First-principles data

## orthorhombic LiNb2O5 in Cmcm, compare: mixture
LDA against the same mixture relaxed again results
LDA energy relative to the mixture of competing phases: 55 meV per atom

## orthorhombic GaLa2NiSi2 in Imm2, compare: mixture
LDA against the same mixture relaxed again results
LDA energy relative to the mixture of competing phases: 39 meV per atom

## C40 Ge2Ta, compare: mixture
LDA against the same mixture relaxed again results
LDA energy relative to the mixture of competing phases: -89 meV per atom

## hexagonal Cu2LiSn in P63/mmc, compare: mixture
LDA against the same mixture relaxed again results
LDA energy relative to the mixture of competing phases: 2 meV per atom